Calculated properties

Crystal & Space group & Functional & Cell volume per atom [Å3/atom] \\
\hline
ZrSe2S & P21/m & HSE06+D3 & 22.0 \\